Calculated properties

GaAs (gallium arsenide), iridium on the gallium site (IrGa), charge +1, spin 1/2, about C3v symmetry, nucleus: As with 4 Ga at 2.45 to 2.46 Å, 6.22 Å from the atom with the most spin, mean of 3 alike by PBEsol on HSE06 geometries (remark: sensitive to the k-mesh; rough, as it's sensitive to the k-mesh) => quadrupole coupling constant e²qQ/h of ⁷⁵As 10.7 MHz